First-principles data

| crystal | system | method | remark | ¹⁷O quadrupolar coupling constant C_Q [MHz] | EFG asymmetry parameter η |
|---|---|---|---|---|---|
| In2O3 in the amorphous state | O atom (bonded to 3 In; to 4 In without the defect; 1.72 Å from the defect) at an O vacancy holding two H (charge +2; as one H on metal and a hydroxyl; the missing O was bonded to 4 In; nearest metals In at 2.0 Å, In at 2.3 Å, In at 2.4 Å, In at 2.9 Å and In at 4.0 Å) | DFT (r2SCAN) | such values missed their lab check; a learned potential made the glass | 4.27 | 0.43 |